- amorphous ternary oxide containing gallium and zinc in a mole ratio of 1 to 2, Zn atom (bonded to 4 O; 2.73 Å from the defect) at an O vacancy holding one H (charge -1; as H on metal; the missing O was bonded to 4 Zn; nearest metals Zn at 1.8 Å, Zn at 1.8 Å, Zn at 2.0 Å, Zn at 2.2 Å and Ga at 3.1 Å): DFT-r2SCAN (remark: such values missed their lab check; a learned potential made the glass; it may ionize in a larger cell; metals trap two of the electrons, and in HSE06 such forms are almost never as stable as charge +1) nuclear quadrupole coupling constant C_Q of ⁶⁷Zn 15.4 MHz, quadrupole asymmetry parameter η 0.41